1. monoclinic hafnium titanium niobium silicide HfTiNb2Si4 in Pm: r2SCAN density of states N(E) averaged over approximately E_F ± 0.2 eV 0.456 states/eV per atom